Simulation summary

Compound, Symmetry, Method, Electronic density of states near the Fermi level (within about 0.4 eV) [states/eV per atom]
HfSSnTe₃, "Pm, monoclinic", LAK, 0.215